* CuIrSnS4 (Imma): DD-RSH-CAM theoretical direct band gap 1.683 eV
* monoclinic W₂SrO₆ (C2/m, no. 12): HSE06 theoretical direct band gap 2.627 eV
* hexagonal LiLuO₂ (P6₃/mmc, no. 194): DD-r²SCANH+SOC theoretical direct band gap 5.893 eV
* Al4N3P (Cm), +1.5% shear strain between [010] and [100]: PBEsol theoretical direct band gap 0.327 eV